Simulation summary

1. intermetallic FeNi3Pt4 [I4/mmm]: r2SCAN nearest-neighbour Ni–Pt distance 2.62 angstrom, nearest-neighbour Fe–Pt distance 2.63 angstrom
2. RaSrGdBiO6 [C2/c]: r2SCAN electric field gradient Vzz at Ra 5.58 ×10²¹ V/m², radium electric field gradient (EFG) asymmetry parameter 0.45, electric field gradient Vzz at Sr -7.64 ×10²¹ V/m², strontium electric field gradient (EFG) asymmetry parameter 0.43, Sr quadrupolar coupling magnitude 56.4 MHz, highest pure quadrupole resonance frequency of strontium 9.25 MHz
3. intermetallic CaAu4Zn2Sn [R-3m]: r2SCAN maximum ρλ over the transport axes 20.3 ×10⁻¹⁶ Ω m²
4. CoGa2Ir2Mn2V [P-4m2]: r2SCAN computed bandgap 0.00 eV
5. intermetallic NiCu2Zn [I-4m2]: r2SCAN imaginary part of the interband dielectric function at 3 eV 9.2, imaginary part of the interband dielectric function at 5 eV 7.0
6. Cs3Rb2KH6 (cesium rubidium potassium hydride) [C2/m]: r2SCAN+rVV10 effective hole mass 25° away from the [10−1] direction 0.69 m_0, hole effective mass along b 1.1 m_0, effective hole mass 16° away from the [101] direction 1.3 m_0
7. HfTiInC (hafnium titanium indium carbide) [P-6m2]: r2SCAN DOS at the Fermi level 0.26 per eV per atom
8. MgN6Si2Sr4 [Fddd]: r2SCAN bulk modulus B 94 GPa